Simulation summary

TiVSn₂S₈ in P2/m
functional: PBEsol+DMFT
largest local d moment surviving at long times in the paramagnet: 0.892 μ_B
max. instantaneous d moment: 1.871 μ_B
quasiparticle mass renormalization: 1.730